Compound, Space group, Theory, avg. NN distance at the Cd site (6 neighbors) [Å]
monoclinic Cd3S2Se, C2/c, PBEsol, 2.743
CdTiP2O8, C2/m, r2SCAN, 2.371